Calculated properties

r²SCAN gives a (010) film of Ir2MnTe6 (about 8 Å thick (on the ordered crystal's own axes)) a work function φ of 4.8 eV.
vdW-DF2 gives a (010)-oriented orthorhombic ZrPt6Zn5 surface [Cmmm, no. 65] (18.0 Å thick film) a work function φ of 5.1 eV.